| Compound | Space group | System | Functional | Remark | Result |
|---|---|---|---|---|---|
| Y<sub>9</sub>Cu<sub>2</sub>Pd<sub>22</sub>Au<sub>3</sub> | P1, No. 1 | well-separated dopants | SG4 | - | density of states within about 0.4 eV of the Fermi level 0.456 states/eV per atom |
| Mg2La2Sb2N | I4/mmm | - | PBEsol | - | density of states within about 0.4 eV of the Fermi level 0.363 states/eV per atom |
| (0001)-oriented Na<sub>3</sub>Bi surface | P-3c1, No. 165 | thickness t = 14.4 Å | HSE12s+SOC | doubtful: it includes the strain energy of another functional's geometry | surface energy 0.25 J/m² |
| SrMgAg<sub>2</sub>In<sub>2</sub> | P-3m1, No. 164 | - | N12 | doubtful: it includes the strain energy of another functional's geometry | formation energy -0.19 eV per atom |
| Sr<sub>2</sub>NiSi<sub>3</sub> | P-62m, No. 189 | - | SOGGA | doubtful: it includes the strain energy of another functional's geometry | formation energy -0.53 eV per atom |
| Cs2PbF6 | P-3m1 | (11-20) surface, 12.8 Å film | mBEEF | - | electron affinity 4.39 eV |
| Ti<sub>2</sub>NbPd | P4/mmm, No. 123 | neutral Nb vacancy, 32 atoms per supercell, pure elements as reference | mBEEF | doubtful: it includes the strain energy of another functional's geometry | formation energy 2.59 eV |
| SrMgPd | Pnma | (100) surface, 15.0 Å film | r²SCAN | - | mean distance to the nearest neighbour 2.858 Å; distance between the film's outermost nuclei 14.21 Å; shortest distance between two atoms 2.547 Å |
| VNbO4 | Cmm2 | (100) surface, 9.9 Å film | r²SCAN | doubtful: the cell isn't fully relaxed | theoretical band gap 0.00 eV |
| (001)-oriented TiSiO<sub>4</sub> surface | P-42<sub>1</sub>m, No. 113 | thickness t = 17.1 Å | revTPSS | - | ionization energy 4.97 eV |
| BaAgCuSb2 | - | (100) film, about 7 Å thick (on the ordered crystal's own axes) | r²SCAN | - | density of states within about 0.2 eV of the Fermi level 0.381 states/eV per atom |
| cubic Rb<sub>3</sub>Bi | - | - | PBEsol | - | formation energy -0.33 eV per atom |